Calculated properties

Al4Ga4Mn4Sc (I4/mmm) by r²SCAN => largest atomic magnetic moment 2.76 μ_B, saturation magnetic polarisation Js 0.61 T, absolute spin polarisation at the Fermi level 44 %, energy of the lowest non-ferromagnetic order relative to the ferromagnetic state 13 meV per magnetic atom
CoCu2Sr2O2Se2 (I4/mmm) by r²SCAN+rVV10 => largest atomic magnetic moment 2.37 μ_B, saturation magnetic polarisation Js 0.00 T, energy of the lowest non-ferromagnetic order relative to the ferromagnetic state -104 meV per magnetic atom
V3NaO7 (Pmmn) by r²SCAN+U => largest atomic magnetic moment 0.66 μ_B, saturation magnetic polarisation Js 0.00 T, energy of the lowest non-ferromagnetic order relative to the ferromagnetic state -8 meV per magnetic atom
ZnV (P4/mmm) by r²SCAN => largest atomic magnetic moment 1.64 μ_B, saturation magnetic polarisation Js 0.00 T, absolute spin polarisation at the Fermi level 0.00 %, energy of the lowest non-ferromagnetic order relative to the ferromagnetic state -179 meV per magnetic atom